1. Zr4AsSe5 in C2/m: HSE calculated VBM–CBM gap 0.00 eV